{"compound": "ordered Sn0.5Ge0.5N", "space_group": "Ima2", "method": "HSE06@PBE", "calculated direct band gap [eV]": 2.152}
{"compound": "BaO6SnSrTi", "space_group": "Pmm2", "method": "DFT (LDA)", "remark": "doubtful", "harmonic mean of the directional hole effective masses [m_e]": 1.077}